Calculated properties

- monoclinic hafnium(IV) oxide, interstitial hydrogen complexed with tin replacing hafnium, charge -1, atom: O with 2 Hf at 2.04 to 2.08 Å and 1 Sn at 2.15 Å, 2.1 Å from the defect: r2SCAN Bader charge of O (ground state) -1.30 e, change in the Bader charge of O (from the perfect crystal) -0.01 e
- silanol-terminated SiO2 (α-cristobalite, (101) face) with 4.9 single ≡Si–OH sites per nm², surface O atom (bonded to H and Si, and to La of the adsorbate; 0.1 Å above the adsorbate-free surface's top heavy atom) beside intact adsorbed LaCp3, coverage 0.61 per nm²: r2SCAN on r2SCAN+rVV10 geometries Bader charge of O (ground state) -1.49 e, Bader charge of O (with the core hole, counting its charge) -1.05 e
- InGaZnO4 (P2/m), Al on Ga's site next to Sn on Ga's site, Ga and Zn ordered in rows, charge +1, atom: O with 1 Al at 1.83 Å, 1 Sn at 1.99 Å and 1 Zn at 2.03 Å, 1.8 Å from the defect: r2SCAN Bader charge of O (ground state) -1.41 e, change in the Bader charge of O (from the perfect crystal) -0.11 e
- alpha-aluminum(III) oxide (R-3c), platinum replacing aluminum, charge -3, atom: O with 3 Al at 1.78 to 1.88 Å, 1 Pt at 1.96 Å and 1 O at 2.23 Å, 2.0 Å from the defect: r2SCAN Bader charge of O (ground state) -1.51 e, change in the Bader charge of O (from the perfect crystal) 0.16 e